DFT results

formula & case & theory & remark & result \\
\hline
surface reaction TaCl5* + Al* → TaCl4* + AlCl* on the Al-terminated Al3Ta(110) surface & - & harmonic transition-state theory on rev-vdW-DF2 & this method missed its lab check on barriers; a lower path, on which other bonds change too, may exist & log10 of the forward rate constant in s⁻¹ (200 °C, per site at unit coverages) 4.3; log10 of the forward rate constant in s⁻¹ (300 °C, per site at unit coverages) 5.9; log10 of the forward rate constant in s⁻¹ (400 °C, per site at unit coverages) 6.9 \\
reaction Mo((CH3)3CN)(NH2)* → Mo((CH3)3CN)(NH)* + H* on Mo/N-terminated β-Mo2N(001) & - & harmonic transition-state theory on rev-vdW-DF2 & this method missed its lab check on barriers; the program warned about an electronic state & log10 of the forward rate constant in s⁻¹ (200 °C) 2.7; log10 of the forward rate constant in s⁻¹ (300 °C) 4.5; log10 of the forward rate constant in s⁻¹ (400 °C) 5.8; log10 of the backward rate constant in s⁻¹ (300 °C, per site at unit coverages) 2.5 \\
the reaction Al(acac)Cl* → AlCl* + acac* on Al/Co-terminated CoAl(110) & acac: acetylacetonate & harmonic transition-state theory on rev-vdW-DF2 & this method missed its lab check on barriers; the program warned about an electronic state; DFT didn't follow the whole path & log10 of the forward rate constant in s⁻¹ (200 °C) 5.3; log10 of the forward rate constant in s⁻¹ (300 °C) 6.7; log10 of the forward rate constant in s⁻¹ (400 °C) 7.8 \\
reaction Rh(acac)2* + H* → Rh(acac)* + Hacac* on Si-terminated MnP-type RhSi(011) (axes b < a < c) & Hacac: acetylacetone (enol), acac: acetylacetonate & harmonic transition-state theory on r2SCAN+rVV10//rev-vdW-DF2 & the same calculation in rev-vdW-DF2 missed its lab check on barriers & log10 of the forward rate constant in s⁻¹ (200 °C, per site at unit coverages) -2.6; log10 of the forward rate constant in s⁻¹ (300 °C, per site at unit coverages) 0.1; log10 of the forward rate constant in s⁻¹ (400 °C, per site at unit coverages) 2.1; log10 of the backward rate constant in s⁻¹ (300 °C, per site at unit coverages) 0.6 \\
*Mo(CO)6 + *O → *Mo(CO)5 + *CO2 on Mo(110) & - & harmonic transition-state theory on RPBE//rev-vdW-DF2 & a lower path, on which other bonds change too, may exist & log10 of the forward rate constant in s⁻¹ (200 °C, per site at unit coverages) -2.5; log10 of the forward rate constant in s⁻¹ (300 °C, per site at unit coverages) 0.3; log10 of the forward rate constant in s⁻¹ (400 °C, per site at unit coverages) 2.3; log10 of the backward rate constant in s⁻¹ (300 °C, per site at unit coverages) 7.4 \\
cyclo[C(CC)CCHCCHCH]* → cyclo[C(CC)CCCCHCH]* + H* on Ru(10-11) & - & harmonic transition-state theory on r2SCAN+rVV10//rev-vdW-DF2 & the same calculation in rev-vdW-DF2 missed its lab check on barriers & log10 of the forward rate constant in s⁻¹ (200 °C) 3.7; log10 of the forward rate constant in s⁻¹ (300 °C) 5.4; log10 of the forward rate constant in s⁻¹ (400 °C) 6.6; log10 of the backward rate constant in s⁻¹ (300 °C, per site at unit coverages) 6.2 \\
the reaction Rh(acac)(CO)* → Rh(acac)* + CO* on Rh(111) & acac: acetylacetonate & harmonic transition-state theory on RPBE//rev-vdW-DF2 & - & log10 of the forward rate constant in s⁻¹ (200 °C) 8.9; log10 of the forward rate constant in s⁻¹ (300 °C) 9.7; log10 of the forward rate constant in s⁻¹ (400 °C) 10.2; log10 of the backward rate constant in s⁻¹ (300 °C, per site at unit coverages) 11.6 \\
Ir(CO)2(a) → Ir(CO)(a) + CO(a), IrAl(110), Al/Ir termination & - & harmonic transition-state theory on optB88-vdW//rev-vdW-DF2 & the same calculation in rev-vdW-DF2 missed its lab check on barriers; an earlier saddle may be higher & log10 of the forward rate constant in s⁻¹ (200 °C) 5.9; log10 of the forward rate constant in s⁻¹ (300 °C) 7.1; log10 of the forward rate constant in s⁻¹ (400 °C) 7.9; log10 of the backward rate constant in s⁻¹ (300 °C, per site at unit coverages) 7.6 \\
surface reaction NH* + O* → OH* + N* on the Al/Sc-terminated Al3Sc(111) surface & - & harmonic transition-state theory on r2SCAN+rVV10//rev-vdW-DF2 & the same calculation in rev-vdW-DF2 missed its lab check on barriers & log10 of the forward rate constant in s⁻¹ (200 °C, per site at unit coverages) -4.2; log10 of the forward rate constant in s⁻¹ (300 °C, per site at unit coverages) -1.1; log10 of the forward rate constant in s⁻¹ (400 °C, per site at unit coverages) 1.0; log10 of the backward rate constant in s⁻¹ (300 °C, per site at unit coverages) 12.9 \\
decomposition of adsorbed SiCl2OC(CH3)(CHC(CH3)(O)) to adsorbed acetylacetonate and adsorbed SiCl2 on the silicon-terminated (111) surface of NiSi2 & acac: acetylacetonate & harmonic transition-state theory on rev-vdW-DF2 & this method missed its lab check on barriers & log10 of the forward rate constant in s⁻¹ (200 °C) -1.9; log10 of the forward rate constant in s⁻¹ (300 °C) 1.0; log10 of the forward rate constant in s⁻¹ (400 °C) 3.0; log10 of the backward rate constant in s⁻¹ (300 °C, per site at unit coverages) 6.6 \\
reaction MoOCl4* + Si* → MoOCl3* + SiCl* on Si-terminated tetragonal MoSi2(112) precovered with 16.9 Si per nm² & A = 1.24 nm² & harmonic transition-state theory on RPBE//rev-vdW-DF2 & the surface itself rearranges; the layer rearranges into a lower form than its reference; the layer has a lower arrangement that the search missed; the barrier may be too high, as the path starts above the reactants' lowest state; the barrier may be too low, as DFT didn't follow the whole path; DFT didn't follow the whole path; may be too fast, as any rise to the separated fragments isn't counted & log10 of the forward rate constant in s⁻¹ (200 °C, per site at unit coverages) 0.5; log10 of the forward rate constant in s⁻¹ (300 °C, per site at unit coverages) 2.7; log10 of the forward rate constant in s⁻¹ (400 °C, per site at unit coverages) 4.2 \\
reaction Ti(N(CH3)2)3* → Ti(N(CH3)2)2* + N(CH3)2* on N/Ti-terminated TiN(100) & - & harmonic transition-state theory on RPBE//rev-vdW-DF2 & - & log10 of the forward rate constant in s⁻¹ (200 °C) -1.7; log10 of the forward rate constant in s⁻¹ (300 °C) 1.0; log10 of the forward rate constant in s⁻¹ (400 °C) 2.9; log10 of the backward rate constant in s⁻¹ (300 °C, per site at unit coverages) 5.5 \\
the reaction CH3CH2CH* → CH3CH2C* + H* on Ru/Si-terminated CsCl-type RuSi(110) & - & harmonic transition-state theory on RPBE//rev-vdW-DF2 & - & log10 of the forward rate constant in s⁻¹ (200 °C) 11.0; log10 of the forward rate constant in s⁻¹ (300 °C) 11.3; log10 of the forward rate constant in s⁻¹ (400 °C) 11.6; log10 of the backward rate constant in s⁻¹ (300 °C, per site at unit coverages) 9.9 \\
the reaction SiH3F* → SiH3* + F* on Si-terminated CoSi2(111) & - & harmonic transition-state theory on optB88-vdW//rev-vdW-DF2 & the same calculation in rev-vdW-DF2 missed its lab check on barriers & log10 of the forward rate constant in s⁻¹ (200 °C) 3.2; log10 of the forward rate constant in s⁻¹ (300 °C) 4.7; log10 of the forward rate constant in s⁻¹ (400 °C) 5.8; log10 of the backward rate constant in s⁻¹ (300 °C, per site at unit coverages) 1.3; log10 of the reaction probability per collision from the gas (300 °C) -7.6 \\
reaction AlH3(N(CH3)3)* → AlH2(N(CH3)3)* + H* on Al-terminated θ-CuAl2(001) precovered with 2.2 acac per nm² & 1.83 nm² cell, acac: acetylacetonate & harmonic transition-state theory on optB88-vdW//rev-vdW-DF2 & the same calculation in rev-vdW-DF2 missed its lab check on clean surfaces' barriers; the surface itself rearranges; the layer rearranges into a higher form than its reference, and a lower one may exist; the layer has a lower arrangement that the search missed; the barrier may be too high, as the path starts above the reactants' lowest state; may be too fast, as any rise to the separated fragments isn't counted & log10 of the forward rate constant in s⁻¹ (200 °C) -1.6; log10 of the forward rate constant in s⁻¹ (300 °C) 1.0; log10 of the forward rate constant in s⁻¹ (400 °C) 2.8 \\
the reaction CH3CHO* → CH3CO* + H* on Cu(111) & - & harmonic transition-state theory on rev-vdW-DF2 & this method missed its lab check on barriers & log10 of the forward rate constant in s⁻¹ (200 °C) 5.2; log10 of the forward rate constant in s⁻¹ (300 °C) 6.4; log10 of the forward rate constant in s⁻¹ (400 °C) 7.2; log10 of the backward rate constant in s⁻¹ (300 °C, per site at unit coverages) 8.3; log10 of the reaction probability per collision from the gas (300 °C) -6.6 \\